Computed values

[vdW-DF-C09] monoclinic TaNb3V2C6 in C2/m, (100) surface, 13.8 Å film: work function φ = 4.14 eV